Computed values

| Crystal | Space group | Functional | Remark | Result |
|---|---|---|---|---|
| GaP(110)–CoSi2 interface | - | r²SCAN with HSE06 band edges | this method failed a lab check: a barrier's change between two contacts on one III–V crystal; this method failed a lab check: a barrier's change between two nitrides or other such compounds on Si or Ge | electron barrier 1.33 eV; hole barrier 0.902 eV |
| Ba3P4(010) (Fdd2) on top of Cu2ZnSiS4(010) (Pmn21) | - | r²SCAN+rVV10 | - | work of separation 0.665 J/m²; shortest distance across 2.21 Å; interface dipole -1.14 eV |
| Mg3Ga2Se6 | C2 | r²SCAN | - | volume 25.9 Å³/atom |
| RbLaS2(10-14) (R-3m)/InP(110) (F-43m) interface | - | r²SCAN+rVV10 with HSE06 band edges | - | valence offset (film less substrate) -1.14 eV; conduction offset (film less substrate) 0.904 eV |
| Ca3GeO(121) (Imma) on top of CaF2(110) (Fm-3m) | - | r²SCAN+rVV10 | - | work of separation 1.14 J/m²; shortest distance across 2.23 Å; interface dipole 0.901 eV |
| SnTe(100) (Fm-3m) on top of CaO2(001) (I4/mmm), lattice match 2 | - | r²SCAN+rVV10 | - | work of separation 0.602 J/m²; shortest distance across 1.93 Å; interface dipole -0.181 eV |
| BeSe(110) (F-43m)/Ba2TiO4(010) (P21/c) interface, lattice match 2 | - | r²SCAN+rVV10 with HSE06 band edges | - | valence offset (film less substrate) 0.415 eV; conduction offset (film less substrate) -2.01 eV |
| Au(100) (Fm-3m) on top of Te2SO7(010) (Pmn21) | - | r²SCAN+rVV10 | this method failed a lab check: work of separation | work of separation 0.174 J/m² |
| YSi2(001) (I41/amd) on top of FeCo(110) (Pm-3m) | - | r²SCAN+rVV10 | - | work of separation 3.33 J/m²; shortest distance across 2.16 Å; contact potential -0.479 eV |
| interface between a-Ho0.7Si0.3O1.41N0.16 and 4H-SiC | - | r²SCAN | a learned potential made the glass | insulator density 6.87 g/cm³; insulator's optical permittivity 3.48 |
| P63/mmc Ho(0001) on Ia-3 Dy2O3(110), fit 2 | - | r²SCAN+rVV10 | this method failed a lab check: work of separation | work of separation 1.92 J/m² |
| Ti2AlN(0001) (P63/mmc) on top of WP2(010) (Cmc21), lattice match 2 | - | r²SCAN+rVV10 | - | work of separation 3.69 J/m²; shortest distance across 2.29 Å; contact potential -0.149 eV |
| Al0.5Ga0.5N/GaN heterojunction, coherently strained to (0001)-oriented AlN | - | HSE06 + SOC | this method failed a lab check: barrier for holes | hole barrier from the first layer into the second -0.448 eV |
| Pd(111) (Fm-3m) on top of InBO3(10-11) (R-3c) | - | r²SCAN+rVV10 | - | shortest distance across 2.10 Å; interface dipole 0.168 eV |
| Hg0.4375Mg0.5625S/In0.375Ga0.625P heterojunction, coherently strained to (110)-oriented Ge | - | HSE06 + SOC | this method failed a lab check: barrier for electrons | electron barrier from the first layer into the second 0.659 eV |
| Cu2MgSiS4(010) (Pmn21)/GaSb(110) (F-43m) interface | - | r²SCAN+rVV10 with HSE06 band edges | - | valence offset (film less substrate) -1.31 eV; conduction offset (film less substrate) 1.18 eV |